Calculated properties

Formula & Space group & System & Method & M_tot(with vacancy) − M_tot(pristine) [μ_B] \\
\hline
double perovskite Ca2ScSbO6 & - & neutral Vac_O & r²SCAN & 0.00 \\
Pd3Zn & Pm-3m, no. 221 & neutral Vac_Zn & r²SCAN & 0.00 \\